Computed values

CoAu2AgIn (P3m1), (11-20) surface, 8.7 Å film by r²SCAN (remark: doubtful: the cells may differ in a second way, such as a distortion that only some of them made, so their differences needn't come from the stated change) -> work function φ 4.52 eV